Relaxed structures from a DFT study of the recoil ejection of Cu from the surface of bare Cu2O(111)

They can include metastable forms, forms that only their symmetry keeps from distorting, and reference structures, such as a clean host or a free molecule. Many lattices were held, and may come from another functional. Learned potentials proposed many of the starting structures, and made any amorphous part.

A slab (64 Cu and 32 O atoms), relaxed in r2SCAN with the first 48 atoms held:
96
Lattice="11.9648 0 0 -5.9824 10.3618 0 0 0 22.6" pbc="T T F"
O 3.5 1.739 2
O 9.482 1.739 2
O 0.509 6.92 2
O 6.491 6.92 2
Cu -1.04 2.603 2.627
Cu 4.942 2.603 2.627
Cu -4.031 7.784 2.627
Cu 1.951 7.784 2.627
Cu 3.378 0.077 2.687
Cu 9.361 0.077 2.687
Cu 2.124 2.662 2.716
Cu 8.107 2.662 2.716
Cu 0.387 5.258 2.687
Cu 6.369 5.258 2.687
Cu -0.867 7.843 2.716
Cu 5.116 7.843 2.716
O 0.505 3.472 3.111
O 6.487 3.472 3.111
O -2.486 8.653 3.111
O 3.496 8.653 3.111
Cu -2.011 4.684 3.224
Cu 3.971 4.684 3.224
Cu -5.002 9.865 3.224
Cu 0.98 9.865 3.224
O -0.15 0.395 4.472
O 5.833 0.395 4.472
O -3.141 5.576 4.472
O 2.841 5.576 4.472
Cu 0.05 3.676 4.914
Cu 6.032 3.676 4.914
Cu -2.941 8.857 4.914
Cu 3.041 8.857 4.914
Cu 1.334 1.229 5.211
Cu 4.325 1.218 5.158
Cu 7.316 1.229 5.211
Cu 10.307 1.218 5.158
Cu -1.658 6.41 5.211
Cu 1.334 6.399 5.158
Cu 4.325 6.41 5.211
Cu 7.316 6.399 5.158
Cu 2.772 3.872 5.253
Cu 8.754 3.872 5.253
Cu -0.219 9.053 5.253
Cu 5.763 9.053 5.253
O 2.842 2.11 5.836
O 8.824 2.11 5.836
O -0.149 7.291 5.836
O 5.833 7.291 5.836
O -0.259 3.754 6.743
O 5.723 3.756 6.742
O -3.237 8.935 6.744
O 2.745 8.936 6.744
Cu 1.259 4.695 7.285
Cu 7.242 4.696 7.284
Cu -4.737 9.892 7.29
Cu 1.244 9.893 7.29
Cu -1.744 4.647 7.386
Cu 4.238 4.648 7.386
Cu -1.731 9.809 7.382
Cu 4.251 9.809 7.382
Cu -0.246 2.038 7.463
Cu 5.736 2.039 7.464
Cu -3.216 7.219 7.466
Cu 2.766 7.22 7.466
Cu 2.714 1.813 7.67
Cu 8.695 1.814 7.671
Cu -0.138 7.007 7.678
Cu 5.844 7.006 7.678
O 5.719 0.307 8.118
O 11.702 0.305 8.119
O 2.759 5.486 8.117
O 8.743 5.485 8.118
Cu 2.436 4.092 9.386
Cu 8.413 4.093 9.387
Cu 0.1 9.285 9.388
Cu 6.083 9.283 9.388
O 2.623 1.303 9.476
O 8.604 1.306 9.477
O -0.093 6.493 9.484
O 5.887 6.49 9.483
Cu 4.12 2.297 9.911
Cu 10.102 2.3 9.909
Cu -0.123 4.689 9.9
Cu 5.854 4.687 9.901
Cu -1.593 7.488 9.905
Cu 4.389 7.488 9.905
Cu -3.334 9.865 9.902
Cu 2.648 9.867 9.902
Cu 1.108 2.212 9.99
Cu 7.088 2.212 9.99
Cu 1.429 7.403 9.989
Cu 7.409 7.399 9.989
O -0.369 3.041 10.61
O 5.611 3.039 10.613
O -3.082 8.222 10.619
O 2.903 8.226 10.62
